DFT results

Task: estimate the PBEsol result for Be (P63/mmc, hexagonal).
Answer: elastic stiffness coefficient c33 380.3 GPa, elastic stiffness coefficient c44 165.4 GPa, Voigt-Reuss-Hill Poisson ratio ν_VRH 0.053, polycrystalline longitudinal sound velocity 13.27 km s⁻¹, transverse acoustic velocity v_T in polycrystalline form 9.118 km s⁻¹ and Debye temperature from elastic wave velocities 1487 K
Experiment gives it a C33 of 340.4 GPa (hexagonal, single crystal, 225 K), a C44 of 162.5 GPa (hcp, single crystal, 298 K), a Poisson's ratio of 0.05 (isotropic), a longitudinal speed of sound of 12.5 km/s, a transverse speed of sound of 8.88 km/s (isotropic) and a Debye temperature of 1000 K (hcp, moderate-temperature value).

Task: estimate the PBEsol result for bcc Fe (under biaxial strain of +1.5% in the (111) plane).
Answer: length of lattice vector a 2.804 angstrom, density 8.412 g/cm^3, mean NN distance 2.390 angstrom, shortest Fe–X distance (X in the first shell) 2.390 angstrom, maximum first-shell bond length around iron 2.441 angstrom and strain perpendicular to the (111) plane -0.885 %
When unstrained Fe (bcc, high-temperature, Im-3m) is measured, a = 2.932 Å (above 1394 C). When unstrained Fe (α, bcc, Im-3m) is measured, the density is 7.87 g/cm³ (298 K).

Task: estimate the SevenNet-l3i5 (machine-learned potential) result for L12 ScIn3 (remark: without LO-TO splitting).
Answer: top zone-centre optical mode 133 cm^-1

Q: What does LDA give for MgZn2Te3 (Imm2, orthorhombic)?
A: The V/N is 28.8 Å3/atom.